Calculated properties

TASK on r²SCAN+rVV10 geometries run on a shorted capacitor of polar (Pca21) Hf0.5Zr0.5O2 (001) between Ti-ended TiN(111) electrodes, 8 cation planes thick, ordered alloy, rock-salt TiN strained to fit the film, single domain, polarization counted from cubic fluorite, with Al in place of all the outermost cations and 1/2 O removed for each outermost cation at its top interface, polarized away from the top interface (remark: the same calculation in HSE06 missed its lab check; the film became distorted at an interface) finished: electron barrier (interface that the polarization points away from) = 1.72 eV, electron barrier (interface that the polarization points toward) = 0.53 eV, hole barrier (interface that the polarization points away from) = 3.59 eV, hole barrier (interface that the polarization points toward) = 4.79 eV
r²SCAN+rVV10 run on zero-bias MIM junction of FE Hf0.5Zr0.5O2(001) (Pca2_1) with W(110) on both sides, 8 cation planes thick, ordered alloy, bcc W strained to fit the film, single domain, polarization counted from cubic fluorite, with Ge in place of all the outermost cations at its top interface, polarized away from the top interface (remark: the same calculation in HSE06 missed its lab check; an interface reacted) finished: electron barrier (interface that the polarization points away from) = 2.72 eV, electron barrier (interface that the polarization points toward) = 2.05 eV, hole barrier (interface that the polarization points away from) = 1.93 eV, hole barrier (interface that the polarization points toward) = 2.59 eV
RPBE on r²SCAN+rVV10 geometries run on short-circuited TaN(111)/Hf0.5Zr0.5O2(001)/TaN(111) capacitor with a polar Pca2_1 film and Ta-terminated electrodes, thickness 8 cation planes, ordered alloy, NaCl-type TaN strained to the film, abrupt single-domain model, cubic fluorite as the polarization reference, top interface with 1/2 additional F per outermost cation, polarization down (away from the top) (remark: the same calculation in HSE06 missed its lab check; an electrode reconstructed) finished: electron barrier (interface that the polarization points away from) = 1.18 eV, electron barrier (interface that the polarization points toward) = 1.61 eV, hole barrier (interface that the polarization points away from) = 2.99 eV, hole barrier (interface that the polarization points toward) = 2.55 eV
TASK on r²SCAN+rVV10 geometries run on zero-bias MIM junction of FE HfO2(001) (Pca2_1) with Mo(110) on both sides, 8 cation planes thick, bcc Mo strained to fit the film, abrupt single-domain model, polarization counted from cubic fluorite, with 1/2 O removed and 1/2 N added for each outermost cation at its top interface, polarized away from the top interface (remark: the same calculation in HSE06 missed its lab check) finished: electron barrier (interface that the polarization points away from) = 2.57 eV, electron barrier (interface that the polarization points toward) = 2.86 eV, hole barrier (interface that the polarization points away from) = 3.28 eV, hole barrier (interface that the polarization points toward) = 2.99 eV
PBEsol on r²SCAN+rVV10 geometries run on zero-bias MIM junction of FE HfO2(001) (Pca2_1) with W(110) on both sides, 10-cation-layer film, bcc-W strained to the film lattice, abrupt monodomain model, polarization referenced to the cubic fluorite phase (remark: the same calculation in HSE06 missed its lab check) finished: electron barrier (interface that the polarization points away from) = 1.59 eV, electron barrier (interface that the polarization points toward) = 2.04 eV, hole barrier (interface that the polarization points away from) = 2.80 eV, hole barrier (interface that the polarization points toward) = 2.36 eV
RPBE on r²SCAN+rVV10 geometries run on short-circuited Mo(110)/wurtzite Al0.67Sc0.33N(0001)/Mo(110) capacitor, 8 cation planes thick, ordered alloy with zigzag chains of the rarer cation, bcc Mo strained to fit the film, abrupt single-domain model, with Ta in place of the metal of the electrode's first plane at its top interface, polarized away from the top interface (remark: the same calculation in HSE06 missed its lab check) finished: electron barrier (interface that the polarization points away from) = 0.64 eV, electron barrier (interface that the polarization points toward) = 1.32 eV, hole barrier (interface that the polarization points away from) = 2.38 eV, hole barrier (interface that the polarization points toward) = 1.71 eV
PBEsol on r²SCAN+rVV10 geometries run on short-circuited Pt(111)/wurtzite Al0.67Sc0.33N(0001)/Pt(111) capacitor, 8 cation planes thick, ordered alloy with zigzag chains of the rarer cation, fcc Pt strained to fit the film, abrupt single-domain model, with Sc in place of all the outermost cations at its top interface, polarized toward the top interface (remark: the same calculation in HSE06 missed its lab check; a band edge may be pinned at the Fermi level) finished: electron barrier (interface that the polarization points away from) = 1.64 eV, electron barrier (interface that the polarization points toward) = 2.65 eV, hole barrier (interface that the polarization points away from) = 1.28 eV, hole barrier (interface that the polarization points toward) = 0.27 eV